Calculated properties

CrNb<sub>2</sub>Hf<sub>2</sub>N<sub>5</sub> (space group No. 139), -2.4% biaxial strain in the (001) plane / DFT-PBEsol / D(E) averaged from about 0.2 eV below to about 0.2 eV above E<sub>F</sub>: 0.374 states/eV per atom / spin polarization around the Fermi energy: 14.40 % / largest local spin magnetic moment μ<sub>spin</sub>: 2.453 Bohr magnetons / E<sub>strain</sub>: 25.41 meV/atom / avg. in-plane stress (+ = tension): -17.14 GPa
Al<sub>2</sub>Cu<sub>5</sub>Ag (space group No. 166) / DFT-r2SCAN / D(E) averaged from about 0.2 eV below to about 0.2 eV above E<sub>F</sub>: 0.256 states/eV per atom
W<sub>6</sub>Ta (space group No. 12) / DFT-r2SCAN (remark: doubtful: the k-mesh, or the interpolation on it, may be too coarse) / D(E) averaged from about 0.2 eV below to about 0.2 eV above E<sub>F</sub>: 0.366 states/eV per atom
Sn<sub>2</sub>Pd<sub>3</sub>Ag<sub>3</sub> (space group No. 187) / DFT-r2SCAN / D(E) averaged from about 0.2 eV below to about 0.2 eV above E<sub>F</sub>: 0.408 states/eV per atom
SnC<sub>8</sub>Si (space group No. 8) / DFT-PBEsol / D(E) averaged from about 0.2 eV below to about 0.2 eV above E<sub>F</sub>: 0.089 states/eV per atom
InAg<sub>2</sub>Sc (space group No. 225), on the lattice of ScAg2Al / revTPSS / D(E) averaged from about 0.2 eV below to about 0.2 eV above E<sub>F</sub>: 0.346 states/eV per atom / mean magnitude of the group velocity on the Fermi surface: 6.411 10⁵ m/s
Cu<sub>3</sub>InO<sub>2</sub> (space group No. 166), +1.2% biaxial strain in the (0001) plane / PW91 / D(E) averaged from about 0.2 eV below to about 0.2 eV above E<sub>F</sub>: 0.042 states/eV per atom / E<sub>strain</sub>: 0.761 meV/atom / avg. in-plane stress (+ = tension): 0.610 GPa
MnP-type VAs (space group No. 62), +1% biaxial strain in the (010) plane / DFT (LDA) / D(E) averaged from about 0.2 eV below to about 0.2 eV above E<sub>F</sub>: 0.637 states/eV per atom
NbTiSr<sub>2</sub>O<sub>6</sub> (space group No. 87), +2% uniaxial strain along [100], other dimensions held / PW91 / D(E) averaged from about 0.2 eV below to about 0.2 eV above E<sub>F</sub>: 0.218 states/eV per atom
Hf4Nb (space group P-3m1), at 2 GPa / SCAN / D(E) averaged from about 0.2 eV below to about 0.2 eV above E<sub>F</sub>: 0.784 states/eV per atom
AuPd (space group No. 166) / DFT-PBEsol (remark: doubtful) / D(E) averaged from about 0.2 eV below to about 0.2 eV above E<sub>F</sub>: 0.652 states/eV per atom
Sn<sub>3</sub>Ge<sub>2</sub>Si (space group No. 156) / revPBE / D(E) averaged from about 0.2 eV below to about 0.2 eV above E<sub>F</sub>: 0.144 states/eV per atom
B2 FeCo (space group No. 221) / DFT-PBE / D(E) averaged from about 0.2 eV below to about 0.2 eV above E<sub>F</sub>: 0.719 states/eV per atom / spin polarization around the Fermi energy: -62.28 % / largest local spin magnetic moment μ<sub>spin</sub>: 2.749 Bohr magnetons [experiment: ordered moment = 3.05 μB (ordered CsCl type, for Fe, approximate)]
SnSiC<sub>2</sub> (space group No. 25) / rev-vdW-DF2 (remark: doubtful: the k-mesh, or the interpolation on it, may be too coarse) / D(E) averaged from about 0.2 eV below to about 0.2 eV above E<sub>F</sub>: 0.348 states/eV per atom
MoPt2-type Ni<sub>2</sub>V / DFT-PBE / D(E) averaged from about 0.2 eV below to about 0.2 eV above E<sub>F</sub>: 0.903 states/eV per atom / mean magnitude of the group velocity on the Fermi surface: 3.330 10⁵ m/s / Drude ħω_p (rms average over x, y and z): 5.197 eV / ρ × λ (directional average): 6.768 10⁻¹⁶ Ω m²
HfZrNi6 (space group P-6m2) / PW91 / D(E) averaged from about 0.2 eV below to about 0.2 eV above E<sub>F</sub>: 0.258 states/eV per atom
Cu2FeSnS4 (space group I-42m), +3% uniaxial strain along [110] / DFT-PBE / D(E) averaged from about 0.2 eV below to about 0.2 eV above E<sub>F</sub>: 0.329 states/eV per atom / spin polarization around the Fermi energy: -61.17 % / largest local spin magnetic moment μ<sub>spin</sub>: 3.062 Bohr magnetons / E<sub>strain</sub>: 4.124 meV/atom / uniaxial stress σ (positive in tension): 2.275 GPa
VHf<sub>3</sub>N<sub>4</sub> (space group No. 221) / DFT-PBE (remark: doubtful) / D(E) averaged from about 0.2 eV below to about 0.2 eV above E<sub>F</sub>: 0.623 states/eV per atom
GaTiSb (space group No. 43) / PBE+rVV10L / D(E) averaged from about 0.2 eV below to about 0.2 eV above E<sub>F</sub>: 0.386 states/eV per atom
Ti<sub>2</sub>SnTeS<sub>2</sub>Se<sub>3</sub>, nanosheet / DFT-PBEsol / D(E) averaged from about 0.2 eV below to about 0.2 eV above E<sub>F</sub>: 0.298 states/eV per atom
TaHgPb<sub>3</sub>P<sub>4</sub> (space group No. 215), at 8 GPa / WC / D(E) averaged from about 0.2 eV below to about 0.2 eV above E<sub>F</sub>: 0.427 states/eV per atom
PdCoFe<sub>2</sub> (space group No. 123) / DFT-PBEsol / D(E) averaged from about 0.2 eV below to about 0.2 eV above E<sub>F</sub>: 0.714 states/eV per atom / mean magnitude of the group velocity on the Fermi surface: 3.348 10⁵ m/s / spin polarization around the Fermi energy: -58.77 % / largest local spin magnetic moment μ<sub>spin</sub>: 2.831 Bohr magnetons
In<sub>4</sub>NPAs<sub>2</sub> (space group No. 111), at 1 GPa / DFT-PBEsol (remark: doubtful) / D(E) averaged from about 0.2 eV below to about 0.2 eV above E<sub>F</sub>: 0.072 states/eV per atom
LiInO (space group No. 123) / DFT-PBEsol / D(E) averaged from about 0.2 eV below to about 0.2 eV above E<sub>F</sub>: 0.154 states/eV per atom / mean magnitude of the group velocity on the Fermi surface: 7.377 10⁵ m/s
V<sub>2</sub>S<sub>5</sub> (space group No. 139), at 1.5 GPa / DFT-r2SCAN / D(E) averaged from about 0.2 eV below to about 0.2 eV above E<sub>F</sub>: 0.609 states/eV per atom
V6AlAs (space group Pm-3) / DFT-PBE / D(E) averaged from about 0.2 eV below to about 0.2 eV above E<sub>F</sub>: 1.486 states/eV per atom
Ga<sub>3</sub>NSb<sub>2</sub> (space group No. 156) / DFT (LDA) / D(E) averaged from about 0.2 eV below to about 0.2 eV above E<sub>F</sub>: 0.245 states/eV per atom
Ti<sub>3</sub>ZrSi<sub>4</sub> (space group No. 6), +3.6% biaxial strain in the (001) plane / DFT-r2SCAN / D(E) averaged from about 0.2 eV below to about 0.2 eV above E<sub>F</sub>: 0.289 states/eV per atom
Ga<sub>2</sub>NAs (space group No. 160), +1.5% shear strain between [11-20] and [0001] / DFT-PBEsol / D(E) averaged from about 0.2 eV below to about 0.2 eV above E<sub>F</sub>: 0.142 states/eV per atom / E<sub>strain</sub>: 0.474 meV/atom / τ: 0.594 GPa
Al<sub>5</sub>CuNi<sub>2</sub>IrCo (space group No. 6) / DFT-PBE / D(E) averaged from about 0.2 eV below to about 0.2 eV above E<sub>F</sub>: 0.363 states/eV per atom / spin polarization around the Fermi energy: 0.41 % / largest local spin magnetic moment μ<sub>spin</sub>: 0.274 Bohr magnetons
NbSrO<sub>2</sub>Se (space group No. 123) / DFT-PBE / D(E) averaged from about 0.2 eV below to about 0.2 eV above E<sub>F</sub>: 0.301 states/eV per atom
Co<sub>4</sub>GePt (space group No. 187) / optB86b-vdW / D(E) averaged from about 0.2 eV below to about 0.2 eV above E<sub>F</sub>: 1.264 states/eV per atom / spin polarization around the Fermi energy: -56.65 % / largest local spin magnetic moment μ<sub>spin</sub>: 1.633 Bohr magnetons